{"formula": "rhombohedral Ga2 N1 Sb1", "sg": "R3m", "xc": "r²SCAN", "average DOS within approximately ±0.2 eV of the Fermi level [states/eV per atom]": 0.288, "average Fermi velocity [10⁵ m/s]": 5.415}
{"formula": "Se2 W1", "case": "nanosheet, in-plane strain: +3%, biaxial", "xc": "PET-OMat-S (machine-learned potential)", "remark": "without LO-TO splitting", "maximum zone-center phonon frequency (no LO-TO splitting) [cm^-1]": 292}
{"formula": "hexagonal S1 Se1 V1", "sg": "P-6m2", "case": "(0001) biaxial strain, ε = +2%", "xc": "DFT-LDA", "average DOS within approximately ±0.2 eV of the Fermi level [states/eV per atom]": 0.677, "spin polarisation in the vicinity of the Fermi level [%]": -25.14, "maximum atom-resolved spin moment [μB]": 0.810}
{"formula": "rock-salt YBi", "sg": "Fm-3m", "xc": "GGA-PBE", "K_0 [GPa]": 55}
{"formula": "cubic Pt1 Ru3", "sg": "Pm-3m", "xc": "rev-vdW-DF2", "second-order elastic constant C44 [GPa]": 237.3, "Hill-averaged Poisson ratio": 0.243, "v_L (polycrystal) [km/s]": 6.240, "aggregate shear-wave velocity V_S [km/s]": 3.635, "Debye temperature from elastic constants [K]": 498.8}
{"formula": "cubic In4 S1 Se3", "sg": "Pm-3m", "case": "uniaxial strain ε = +1.5% along [111]", "xc": "GGA-PBEsol", "wavenumber of the lowest-lying optical phonon at the Brillouin zone centre (negative if imaginary) [cm^-1]": 32.96}
{"formula": "L12 Ni3Ge", "sg": "Pm-3m", "xc": "GGA-PBEsol", "average Fermi velocity [10⁵ m/s]": 1.580}
{"formula": "GaBSb2", "sg": "P-4m2", "xc": "r²SCAN", "wavenumber of the lowest-lying optical phonon at the Brillouin zone centre (negative if imaginary) [cm^-1]": 78.45}